Calculated properties

Calculations on the (10-10) surface plane of ZrNiAl (P-62m, #189) (6.0 Å thick) with SevenNet-0 (machine-learned potential) yield a surface energy per unit area of 1.80 J m⁻². Calculations on the (10-10) surface plane of CuSe (P6₃/mmc, #194) (13.4 Å thick) with SevenNet-0 (machine-learned potential) yield a surface energy per unit area of 0.29 J m⁻². Calculations on the (001) surface of RuRh (C2/m) (18.5 Å film) with PET-MAD-S 1.6 (machine-learned potential) yield a surface energy per unit area of 2.69 J m⁻². With PBE, we obtain for the (110) surface of HfZrC2 (P4/mmm) (9.3 Å film) (remark: doubtful: it includes the strain energy of another functional's geometry) a surface energy per unit area of 1.67 J m⁻². With PBEsol, we obtain for the (001) surface plane of Hf₂TiC₃ (Immm, #71) (9.6 Å thick) a surface energy per unit area of 3.81 J m⁻². Calculations on the (11-20) surface of Mg3HgSTe3 (P3m1) (6.7 Å film) with PBEsol yield a surface energy per unit area of 0.30 J m⁻². Calculations on the (11-20) surface of MnFeNi (P3m1) (6.1 Å film) with PBEsol (remark: doubtful) yield a surface energy per unit area of 3.26 J m⁻². Calculations on the (100) surface of NaAlSi (P4/nmm) (16.4 Å film) with RPBE (remark: doubtful: it includes the strain energy of another functional's geometry) yield a surface energy per unit area of 0.51 J m⁻². With PBE, we obtain for the (100) surface plane of Ag₂NiSn (P4/nmm, #129) (8.3 Å thick) (remark: doubtful: it includes the strain energy of another functional's geometry) a surface energy per unit area of 0.77 J m⁻². With LDA, we obtain for the (11-20) surface of anti-CdCl2-type Cs2O (R-3m) (4.1 Å film) (remark: doubtful: it includes the strain energy of another functional's geometry) a surface energy per unit area of 0.20 J m⁻². Calculations on the (010) surface of ZrTaN2 (C2/m) (4.6 Å film) with r²SCAN (remark: doubtful: it includes the strain energy of another functional's geometry) yield a surface energy per unit area of 2.46 J m⁻². Calculations on the (11-20) surface of Al2SbP (R3m) (4.1 Å film) with r²SCAN (remark: doubtful: it includes the strain energy of another functional's geometry) yield a surface energy per unit area of 0.55 J m⁻². With PBEsol, we obtain for the (101) surface plane of CoNiSi₄ (P4/mmm, #123) (12.4 Å thick) (remark: doubtful: it includes the strain energy of another functional's geometry) a surface energy per unit area of 1.55 J m⁻². Calculations on the (001) surface of YNbO4 (P2/c) (10.5 Å film) with r²SCAN (remark: doubtful: it includes the strain energy of another functional's geometry) yield a surface energy per unit area of 1.00 J m⁻². Calculations on the (11-20) surface plane of ordered Cd₀.₅Zn₀.₅S₀.₅Se₀.₅ (R3m, #160) (8.1 Å thick) with PBEsol+D3(BJ) (remark: doubtful: it includes the strain energy of another functional's geometry) yield a surface energy per unit area of 0.64 J m⁻². Calculations on the (100) surface plane of NbReGe₄ (C2/m, #12) (4.1 Å thick) with PBEsol yield a surface energy per unit area of 1.49 J m⁻².